Calculated properties

Task: estimate the rev-vdW-DF2 result for the V_{S}[0] defect (site 3 of 7) in NbW3S7Se (P3m1) (vs. pure elements, 36 atoms/cell).
Answer: energy of formation 3.57 eV

Q: What does SCAN+rVV10 give for a neutral P-on-As antisite (site 2 of 7) in In8PAs7 (Pm) (32-atom cell, from the pure elements) (remark: doubtful: it includes the strain energy of another functional's geometry)?
A: The energy of formation is 0.03 eV.